Calculations on PdSb5 (P-3m1) with PBEsol yield a logarithmically averaged phonon energy ħω_log of 8.2 meV, a λ$_L$ (clean limit) of 36 nm, a coherence length ξ of the defect-free superconductor of 126 nm, a Fermi-surface variation of the superconducting energy gap Δ of 31 % and a product λ⟨ω²⟩ of EPC constant and mean square phonon frequency of 99 meV².
Calculations on tetragonal ThHfSn (P4/nmm) with PBEsol yield a logarithmically averaged phonon energy ħω_log of 8.7 meV and a product λ⟨ω²⟩ of EPC constant and mean square phonon frequency of 35 meV².
With PBEsol, we obtain for cubic Li$_7$Rh (Fm-3m) a logarithmically averaged phonon energy ħω_log of 15.1 meV, a λ$_L$ (clean limit) of 50 nm, a coherence length ξ of the defect-free superconductor of 3188 nm and a product λ⟨ω²⟩ of EPC constant and mean square phonon frequency of 223 meV².
Calculations on trigonal Li$_3$Cu$_2$Al (P-3m1) with PBEsol yield a logarithmically averaged phonon energy ħω_log of 16.2 meV, a λ$_L$ (clean limit) of 33 nm, a coherence length ξ of the defect-free superconductor of 1073 nm and a product λ⟨ω²⟩ of EPC constant and mean square phonon frequency of 284 meV².